HSE06 (partly with r2SCAN force constants) + T-matrix and Boltzmann transport predicts that W on the Al site in AlN (orientation-averaged, defect charge +1, spin moment 2 μB, neglecting scattering by free electrons and holes) (remark: the same calculation in r2SCAN missed its lab check on dopants that give free carriers; the defect's scattering is probably a little low; leaves out scattering by the defect's spin or reorientation) has a defect concentration giving ΔκL/κL,0 = −10% at 300 K of 1.4e+18 cm^-3 and a defect concentration giving ΔκL/κL,0 = −50% at 300 K of 3.4e+19 cm^-3.

PBEsol (partly with r2SCAN force constants) + T-matrix and Boltzmann transport gives Cu on the Si site in 3C-SiC (space group F-43m, No. 216) (charge q = 0, 2S = 3) (remark: the same calculation in r2SCAN missed its lab check; leaves out scattering by the defect's spin or reorientation; may not be converged in the phonon mesh; from a small supercell, whose images affect the defect strongly) a defect concentration giving ΔκL/κL,0 = −10% at 300 K of 2.9e+18 cm^-3 and a defect concentration giving ΔκL/κL,0 = −50% at 300 K of 7.2e+19 cm^-3.

PBEsol (partly with r2SCAN force constants) + T-matrix and Boltzmann transport gives Sb on the In site in InAs (defect charge +2, carrier-phonon scattering not included) (remark: the same calculation in r2SCAN missed its lab check on dopants that give free carriers; the defect's scattering is probably a little low; the host's gap nearly or wholly closes in this functional) a defect concentration giving ΔκL/κL,0 = −10% at 300 K of 3.3e+19 cm^-3 and a defect concentration giving ΔκL/κL,0 = −50% at 300 K of 9.1e+20 cm^-3.

r2SCAN + T-matrix and Boltzmann transport gives Mg on the Ga site in β-Ga₂O₃ (space group C2/m, No. 12) (octahedrally coordinated Ga site, q = -1, without phonon-carrier scattering, orientation-averaged) (remark: this method missed its lab check on dopants that give free carriers; the defect's scattering is probably a little low) a defect concentration giving ΔκL/κL,0 = −10% at 300 K of 2.6e+20 cm^-3.

PBEsol (partly with r2SCAN force constants) + T-matrix and Boltzmann transport gives Fe on the Sn site in rutile SnO₂ (space group P4₂/mnm, No. 136) (orientation-averaged, defect charge +1, spin moment 3 μB, neglecting scattering by free electrons and holes) (remark: the same calculation in r2SCAN missed its lab check on dopants that give free carriers; the defect's scattering is probably a little low; leaves out scattering by the defect's spin or reorientation; the change in the bonds probably reaches beyond the atoms calculated; sensitive to a small gap between the defect's levels) a defect concentration giving ΔκL/κL,0 = −10% at 300 K of 3.9e+19 cm^-3 and a defect concentration giving ΔκL/κL,0 = −50% at 300 K of 6.2e+20 cm^-3.

PBEsol (partly with r2SCAN force constants) + T-matrix and Boltzmann transport predicts that Y on the Zn site in ZnInGaO₄ (space group R3m, No. 160) (orientationally averaged, ordered configuration, +1 charge state, without scattering by free carriers) (remark: the same calculation in r2SCAN missed its lab check on dopants that give free carriers; the defect's scattering is probably a little low; the real, disordered material conducts heat much less well) has a defect concentration giving ΔκL/κL,0 = −10% at 300 K of 4.9e+19 cm^-3.

PBEsol (partly with r2SCAN force constants) + T-matrix and Boltzmann transport gives a Li interstitial defect in ZnO (charge state +1, free-carrier scattering neglected, directionally averaged) (remark: the same calculation in r2SCAN missed its lab check on dopants that give free carriers; the defect's scattering is probably a little low) a defect concentration giving ΔκL/κL,0 = −10% at 300 K of 3.5e+19 cm^-3 and a defect concentration giving ΔκL/κL,0 = −50% at 300 K of 5.3e+20 cm^-3.

PBEsol (partly with r2SCAN force constants) + T-matrix and Boltzmann transport gives Al on the Si site in β-Si₃N₄ (charge state -1, free-carrier scattering neglected, directionally averaged) (remark: the same calculation in r2SCAN missed its lab check on dopants that give free carriers; the defect's scattering is probably a little low; this method makes the pure crystal's conductivity far too high; a defect's relative effect may be much too large) a defect concentration giving ΔκL/κL,0 = −10% at 300 K of 4e+19 cm^-3 and a defect concentration giving ΔκL/κL,0 = −50% at 300 K of 6.7e+20 cm^-3.

r2SCAN + T-matrix and Boltzmann transport predicts that Zr on the Al site in AlAs (defect charge +1, carrier-phonon scattering not included) (remark: this method missed its lab check on dopants that give free carriers; the defect's scattering is probably a little low) has a defect concentration giving ΔκL/κL,0 = −10% at 300 K of 2.1e+18 cm^-3 and a defect concentration giving ΔκL/κL,0 = −50% at 300 K of 3.4e+19 cm^-3.

PBEsol (partly with r2SCAN force constants) + T-matrix and Boltzmann transport predicts that Pb on the Mg site in MgO (neutral charge state) (remark: the same calculation in r2SCAN missed its lab check) has a defect concentration giving ΔκL/κL,0 = −10% at 300 K of 1.2e+19 cm^-3 and a defect concentration giving ΔκL/κL,0 = −50% at 300 K of 1.9e+20 cm^-3.

PBEsol (partly with r2SCAN force constants) + T-matrix and Boltzmann transport predicts that Cr on the B site in zinc-blende BP (space group F-43m, No. 216) (charge q = 0, 2S = 3) (remark: the same calculation in r2SCAN missed its lab check; leaves out scattering by the defect's spin or reorientation; rough, as its electronic state depends on the k-points; sensitive to a small gap between the defect's levels) has a defect concentration giving ΔκL/κL,0 = −10% at 300 K of 7.6e+17 cm^-3 and a defect concentration giving ΔκL/κL,0 = −50% at 300 K of 1.2e+19 cm^-3.

r2SCAN + T-matrix and Boltzmann transport gives a F interstitial defect in GaAs (defect charge -1, carrier-phonon scattering not included) (remark: this method missed its lab check on dopants that give free carriers; the defect's scattering is probably a little low) a defect concentration giving ΔκL/κL,0 = −10% at 300 K of 7.9e+18 cm^-3 and a defect concentration giving ΔκL/κL,0 = −50% at 300 K of 1.5e+20 cm^-3.

r2SCAN + T-matrix and Boltzmann transport gives S on O's site in rutile GeO2 (space group P42/mnm) (neutral, averaged over directions) (remark: this method missed its lab check) a defect concentration giving ΔκL/κL,0 = −10% at 300 K of 3.3e+19 cm^-3 and a defect concentration giving ΔκL/κL,0 = −50% at 300 K of 5.2e+20 cm^-3.

HSE06 (partly with r2SCAN force constants) + T-matrix and Boltzmann transport predicts that Ru on the B site in zinc-blende BN (defect charge +1, carrier-phonon scattering not included) (remark: the same calculation in r2SCAN missed its lab check on dopants that give free carriers; the defect's scattering is probably a little low; from a small supercell, whose images affect the defect strongly) has a defect concentration giving ΔκL/κL,0 = −10% at 300 K of 3.1e+18 cm^-3 and a defect concentration giving ΔκL/κL,0 = −50% at 300 K of 6.1e+19 cm^-3.

PBEsol (partly with r2SCAN force constants) + T-matrix and Boltzmann transport gives a Si interstitial defect in cubic diamond (C) (charge q = 0, 2S = 2) (remark: the same calculation in r2SCAN missed its lab check; leaves out scattering by the defect's spin or reorientation; from a small supercell, whose images affect the defect strongly) a defect concentration giving ΔκL/κL,0 = −10% at 300 K of 1.3e+18 cm^-3 and a defect concentration giving ΔκL/κL,0 = −50% at 300 K of 1.9e+19 cm^-3.

PBEsol (partly with r2SCAN force constants) + T-matrix and Boltzmann transport gives Mg on the Ga site in GaSb (defect charge -1, carrier-phonon scattering not included) (remark: the same calculation in r2SCAN missed its lab check on dopants that give free carriers; the defect's scattering is probably a little low; the host's gap nearly or wholly closes in this functional) a defect concentration giving ΔκL/κL,0 = −10% at 300 K of 8.5e+18 cm^-3 and a defect concentration giving ΔκL/κL,0 = −50% at 300 K of 1.6e+20 cm^-3.

r2SCAN + T-matrix and Boltzmann transport gives Te on Sb's site in AlSb (space group F-43m) (charge +1, no free-carrier scattering) (remark: this method missed its lab check on dopants that give free carriers; the defect's scattering is probably a little low) a defect concentration giving ΔκL/κL,0 = −10% at 300 K of 6.4e+19 cm^-3.

PBEsol (partly with r2SCAN force constants) + T-matrix and Boltzmann transport gives Sr on the In site in bixbyite In₂O₃ (space group Ia-3, No. 206) (In site with S₆ symmetry, charge state -1, free-carrier scattering neglected) (remark: the same calculation in r2SCAN missed its lab check on dopants that give free carriers; the defect's scattering is probably a little low) a defect concentration giving ΔκL/κL,0 = −10% at 300 K of 1.2e+20 cm^-3.

PBEsol (partly with r2SCAN force constants) + T-matrix and Boltzmann transport gives Mg on the Al site in sapphire (Al₂O₃) (charge state -1, free-carrier scattering neglected, directionally averaged) (remark: the same calculation in r2SCAN missed its lab check on dopants that give free carriers; the defect's scattering is probably a little low) a defect concentration giving ΔκL/κL,0 = −10% at 300 K of 3.3e+20 cm^-3.

HSE06 (partly with r2SCAN force constants) + T-matrix and Boltzmann transport gives La on the Ge site in zinc-blende Ge₀.₅Si₀.₅ (chemically ordered cell, net defect charge -1, La relaxes to a quasi-interstitial position next to its vacated site, carrier scattering of phonons omitted) (remark: the same calculation in r2SCAN missed its lab check on dopants that give free carriers; from a small supercell, whose images affect the defect strongly; the real, disordered material conducts heat much less well; rough, as an atom is too loosely held to be harmonic) a defect concentration giving ΔκL/κL,0 = −10% at 300 K of 5.1e+17 cm^-3 and a defect concentration giving ΔκL/κL,0 = −50% at 300 K of 8.9e+18 cm^-3.